First-principles data

hybrid DFT (HSE06) gives SnPb₄Se₂Te₃ (space group R3m) (at 1 GPa) a computed band gap of 0.64 eV.
DFT (PBEsol) gives Al₃InSb₃As (space group P3m1) a computed band gap of 0.00 eV.
HSEsol predicts that Sn₃Mg₃S₂Te₄ (space group P4mm) has a computed band gap of 0.00 eV.
hybrid DFT (HSE06) predicts that AuLaZn₂Te₄ (space group P2/m) (remark: doubtful) has a computed band gap of 0.35 eV.